Calculated properties

1. Si(100)-(2×1), with one Cl on each dimer atom versus methylated amorphous SiO2 (a model of SiOCH), with 2.8 Si-CH3 and 1.4 OH per nm², initial uptake of tricarbonyl(2,3-dimethylbutadiene)ruthenium with no inhibitor, precursor at 10 Pa: transition-state theory on r2SCAN+rVV10 (no better than guessing on published processes) (remark: this method missed its lab check on sticking probabilities; first steps on ideal surfaces, not a film's selectivity; one patch of a glass that a learned potential made; the slab may have a lower form; this approach missed its lab check on selectivity; uptake on Cl-terminated Si may be too low; uptake on SiOCH may be too low) common logarithm of the Cl-terminated Si to SiOCH uptake-rate ratio at T = 150 °C -7.1